TlHo2(AsO4)3 [C2/c] was studied in r2SCAN+rVV10, where its atomic volume equals 11.4 Å³ per atom.
Ga5V4O16(AsO4)·H2O [P1] was studied in r2SCAN, where its bulk modulus B_0 equals 14 GPa.
Experiment gives BaPbO3 (perovskite type) a density of 8.352 g/cm³ (X-ray cell volume). Within r2SCAN, BaPbO3 [R-3c] is found to have a D_calc of 8.26 g/cm3, a ΔE vs. competing phases of -29 meV per atom and an E_coh of 4.59 eV per atom.
Within r2SCAN+rVV10, GdAg12Cd12Ga11Te36 [Cm] (remark: the magnetic order is undecided) is found to have a largest atomic magnetic moment of 7.04 μB, a net magnetization of 0.04 T and an E(lowest non-FM order) − E(FM) of 0.0 meV per magnetic atom.
Within the study of doping limits (r2SCAN+rVV10, against HSE06's band edges), CuAl5Te8 [C2] is found to have a p-type doping limit relative to the valence band maximum of 0.15 eV, a CBM energy minus n-type Fermi-level pinning energy of 0.54 eV and a minimum of the electron and hole doping limits of 0.15 eV.
Within r2SCAN, ZrW2O8 [P2_13] is found to have a depth of the hole polaron level of 2.67 eV and a self-trapping energy for holes of 1.04 eV.
The (11-22) surface of Zr6CN [P-31c] was studied in r2SCAN, where its surface energy equals 1.84 J/m².
the Be2GeSiN4 (110) surface [I-42m] was studied in r2SCAN (remark: may be polar), where its surface energy equals 3.11 J/m².
Within r2SCAN, BaTa2O6 [Pbam] (element: O) is found to have an O vacancy formation energy E_vac at the surface of 5.72 eV.
the Ca3MgS4 (110) surface [Pm-3m] was studied in r2SCAN+rVV10, where its surface energy equals 0.85 J/m².
CuPSe [Pnma] was studied in HSEsol, where its calculated band gap equals 0.00 eV.
Ba4PdSe3 [P-6m2] was studied in r2SCAN+rVV10, where its E_f equals -1.88 eV per atom.
A Mg_Li center in Li2W2O7 [P-1] was studied in the study of a defect in HSE06 (on r2SCAN's structures), where its deepest defect level from the nearest band edge (HSE06) equals 0.96 eV and its HSE06 dopant donor ionization energy E_C − E_D equals 0.96 eV.
Cr2B9P13 [P3m1] was studied in HSE06, where its bulk modulus K at the HSE06 level equals 171 GPa, its HSE06 shear modulus G equals 151 GPa and its Young's modulus E from the HSE06 hybrid functional equals 350 GPa.
Within r2SCAN+rVV10, the Y3RhC4 (111) surface [C2/m] is found to have a work function φ of 3.25 eV.
the GdCuHg7Cd3Te4Se8 (110) surface [P1] was studied in r2SCAN+rVV10, where its surface energy equals 0.31 J/m².